Task: estimate the r²SCAN with HSE06 band edges result for substitutional chlorine on the oxygen site in YVO4 in No. 63 (site (0, 0.26, 0.06), multiplicity 8, Wyckoff letter f) (remark: further charges may be stable).
Answer: emission FWHM at 300 K for hole capture in charge state 0 0.74 eV

Q: What does r²SCAN with HSE06 band edges give for the zinc vacancy in monoclinic ZnSiO3 pyroxene (Wyck. 4e, frac. coords [0, 0.77, 0.25])?
A: The ZPL energy for electron capture by the -1 charge state is 3.25 eV, the relaxation energy E_rel (electron capture, initial charge -1) is 1.40 eV, the mean phonon energy ħω for electron capture at q = -1 is 78 meV, the lower bound to the Huang-Rhys S factor for electron capture at a centre in charge state -1 is 17.9, the classical energy barrier to non-radiative electron capture by the defect in charge state -1 is 0.61 eV and the emission peak energy for radiative electron capture in charge state -1 is 1.85 eV.

Q: What does DFT-r2SCAN give for cubic double perovskite Sr2AlSbO6?
A: The volume is 11.7 Å³/atom.

Task: estimate the r²SCAN with HSE06 band edges result for hydrogen at an interstitial site in wurtzite-stannite Cu2HgSiSe4 (in the growth regime where the defect forms most readily).
Answer: formation energy with the Fermi level at midgap 1.45 eV